Calculated properties

copper in Fm-3m, rhodium atoms randomly occupying copper lattice sites, 2.9 for every 100 atomic sites of the perfect crystal; r²SCAN on PBEsol geometries; rough share of the projected density of states at the Fermi level (on Cu): 88 %; rough share of the projected density of states at the Fermi level (on Rh): 12 %
titanium trialuminide in I4/mmm, anti-site disordering, D0₂₂ structure, antisite disorder with LRO S = 0.00 (1 ordered, 0 random), initial magnetic moments parallel; DFT (PBEsol) (remark: a cell changed shape, which a film might not allow; relaxed without spin); rough share of the projected density of states at the Fermi level (on Ti): 83 %; rough share of the projected density of states at the Fermi level (on Al): 17 %
ditantalum nitride in P-3m1, ruthenium atoms randomly occupying tantalum lattice sites, concentration 18% on the tantalum sublattice, 12.1 per 100 sites overall; r²SCAN on PBEsol geometries; rough share of the projected density of states at the Fermi level (on Ta): 68 %; rough share of the projected density of states at the Fermi level (on N): 6 %; rough share of the projected density of states at the Fermi level (on Ru): 26 %
amorphous Ru30Si45N25, melt-quenched; r²SCAN on PBEsol geometries (remark: a learned potential made the glass); rough share of the projected density of states at the Fermi level (on Ru): 87 %; rough share of the projected density of states at the Fermi level (on Si): 8 %; rough share of the projected density of states at the Fermi level (on N): 5 %
amorphous Ru35Ta65, melt-quenched; r²SCAN on PBEsol geometries (remark: a learned potential made the glass); rough share of the projected density of states at the Fermi level (on Ru): 35 %; rough share of the projected density of states at the Fermi level (on Ta): 65 %
Ta in Im-3m, randomly placed Cu atoms on Ta sites, 3.0 per 100 lattice sites; r²SCAN on PBEsol geometries; rough share of the projected density of states at the Fermi level (on Ta): 99 %; rough share of the projected density of states at the Fermi level (on Cu): 1 %
a-Ni72Al18C10, melt-quench structure, spins initialised parallel; DFT (PBEsol) (remark: some light atoms bonded to each other; a learned potential made the glass); rough share of the projected density of states at the Fermi level (on Ni): 97 %; rough share of the projected density of states at the Fermi level (on Al): 1 %; rough share of the projected density of states at the Fermi level (on C): 2 %
aluminum in Fm-3m, zirconium atoms randomly occupying aluminum lattice sites, 2.9 for every 100 atomic sites of the perfect crystal; r²SCAN on PBEsol geometries; rough share of the projected density of states at the Fermi level (on Al): 82 %; rough share of the projected density of states at the Fermi level (on Zr): 18 %